DFT results

| Formula | Case | Method | new Al-O bond length in the product [Å] |
|---|---|---|---|
| hydroxyl-covered α-Al2O3(0001) surface bearing 15.3 bridging OH groups nm⁻² | reaction O-AlEt2* + OH → O-AlEt(OH)* + Et (ligand's substitution by a radical; following O-H* + AlEt3 → O-AlEt2* + C2H6; the grafted Al is bonded to one O and one OH of the surface), 1.37 nm² surface cell | r2SCAN+rVV10 | 1.76 |